second transition state of water attack on the SiGe model cluster Ge(SiH$_3$)(OH)$_2$-SiH$_3$ in aqueous solution (Ge–Si cleavage pathway), 2 further explicit waters, in pure water, direct path with no adduct; at this point: 2 H transfers / ωB97M-V/SMD//B3LYP-D4 / intrinsic atomic orbital charge on the central Ge: 1.32 e / intrinsic atomic orbital charge on the leaving Si: -0.23 e
second transition state for H$_3$PO$_4$-assisted hydrolysis of the Ge–Si bond in the SiGe cluster model GeH$_2$(OH)-SiH$_3$ in aqueous solution, 3 further explicit waters, etchant at 1 mol/L, direct path with no adduct; at this point: 3 H transfers / ωB97M-V/SMD//B3LYP-D4 / intrinsic atomic orbital charge on the central Ge: 1.19 e / intrinsic atomic orbital charge on the leaving Si: -0.09 e